First-principles data

gas-phase protolysis Pt(MeCp)(CH3)3 + CH3C(O)OH → Pt(CH3C(O)O)(MeCp)(CH3)2 + CH4 / ωB97X-D3(BJ) / d(Pt–O) of the new bond in the first product 2.04 angstrom / Mayer bond order of the new Pt-O bond in the first product 0.65 / Hirshfeld partial charge on the Pt atom of the first product 0.55 e / new H–C bond length in the second product 1.10 angstrom / H–C Mayer bond order in the second product (new bond) 1.00
product complex of the gas-phase silylation Pt(acac)2 + SiHCl3 → Pt(SiCl3)(acac) + Hacac, singlet; Hacac: acetylacetone (enol), acac: acetylacetonate / ωB97X-D3(BJ) / scissile Pt–O bond distance 2.04 angstrom / bond order (Mayer) of the Pt–O bond broken on going from reactants to products 0.44 / scissile H–Si bond distance 3.65 angstrom / bond order (Mayer) of the H–Si bond broken on going from reactants to products 0.00 / distance between the Pt and Si atoms that become bonded in the reaction 2.24 angstrom / platinum-silicon bond order from Mayer analysis for the bond that the reaction forms 1.15